Calculated properties

## iron trigallide [P4₂/mnm], absolute temperature 300 K
r2SCAN results
cubic anharmonic force as a percentage of the harmonic force at classical thermal displacements: 14
percent of heat-carrying phonon scattering due to four-phonon processes: 7
percent of lattice heat conduction due to interband phonon tunneling: 4

## Ca₂RhTiO₆ [P2₁/c], absolute temperature 600 K
r2SCAN results
cubic anharmonic force as a percentage of the harmonic force at classical thermal displacements: 22
percent of heat-carrying phonon scattering due to four-phonon processes: 12
percent of lattice heat conduction due to interband phonon tunneling: 25